Simulation summary

## Ge(001)-(2×1) with all other surface sites capped by H, reaction GeCl4(g) → GeCl3* + Cl* (dissociative adsorption) at the two atoms of one dimer (bare Ge and bare Ge), 2.56 nm² cell
r2SCAN+rVV10 results
formed Ge-Ge bond length in the final state (FS): 2.44 angstrom
length of the newly formed Cl-Ge bond in the product: 2.18 angstrom